Computed values

| Compound | System | Method | Remark | Transition level above valence band of amorphous La2O3 (+2/0) [eV] |
|---|---|---|---|---|
| O vacancy with added S near the amorphous La₂O₃/amorphous SiO₂ interface | 0.5 Å into the amorphous La2O3 from interface 1 | DFT-r2SCAN | one site in one model; the glass itself may hold the carrier; includes a wider rearrangement of the stack; the same calculation in HSE06 missed its lab check | 0.91 |